Calculated properties

Compound & Space group & Functional & Result \\
\hline
Hf2Pd9Al & P4/mmm & r2SCAN meta-GGA & Pd–Al nearest-neighbor distance 2.75 Å; Pd–Pd nearest-neighbor distance 2.75 Å; Hf–Pd nearest-neighbor distance 2.77 Å \\
BaSrGeO4 & P21/m & r2SCAN meta-GGA & Ge–O nearest-neighbor distance 1.76 Å; Sr–O nearest-neighbor distance 2.49 Å; Ba–O nearest-neighbor distance 2.66 Å \\
monoclinic Lu$_{4}$Sc$_{2}$C$_{3}$S$_{3}$ & C2/c, #15 & r2SCAN meta-GGA & Sc–C nearest-neighbor distance 2.34 Å; Lu–C nearest-neighbor distance 2.41 Å; Sc–S nearest-neighbor distance 2.72 Å \\
orthorhombic SrGeO$_{3}$ & P2$_{1}$2$_{1}$2$_{1}$, #19 & r2SCAN meta-GGA & Ge–O nearest-neighbor distance 1.72 Å; Sr–O nearest-neighbor distance 2.49 Å \\
monoclinic Pt$_{2}$Bi & C2/m, #12 & r2SCAN meta-GGA & Pt–Pt nearest-neighbor distance 2.68 Å; Pt–Bi nearest-neighbor distance 2.77 Å \\
monoclinic Sr$_{2}$Ni$_{3}$Al$_{9}$ & C2/c, #15 & r2SCAN meta-GGA & Ni–Al nearest-neighbor distance 2.55 Å; Sr–Al nearest-neighbor distance 3.03 Å \\
rhombohedral K$_{2}$HgUI$_{6}$ & R3, #146 & r2SCAN+U & U–I nearest-neighbor distance 3.03 Å; K–I nearest-neighbor distance 3.53 Å; Hg–I nearest-neighbor distance 3.89 Å \\
tetragonal Sc$_{3}$Ir$_{5}$B$_{2}$ & P4/mbm, #127 & r2SCAN meta-GGA & Ir–B nearest-neighbor distance 2.18 Å; Sc–Ir nearest-neighbor distance 2.71 Å; Sc–B nearest-neighbor distance 2.72 Å \\
cubic TbTe & Fm-3m, #225 & r2SCAN+rVV10 & Tb–Te nearest-neighbor distance 3.07 Å \\
Fe(SeO3)2 & P21/c & r2SCAN+U & Se–O nearest-neighbor distance 1.68 Å; Fe–O nearest-neighbor distance 1.89 Å \\
orthorhombic Lu$_{2}$NiSn$_{6}$ & Cmmm, #65 & r2SCAN meta-GGA & Ni–Sn nearest-neighbor distance 2.67 Å; Sn–Sn nearest-neighbor distance 2.94 Å; Lu–Sn nearest-neighbor distance 3.12 Å \\
Gd3Am2O10 & C2/m & r2SCAN meta-GGA & Am–O nearest-neighbor distance 2.18 Å; Gd–O nearest-neighbor distance 2.36 Å \\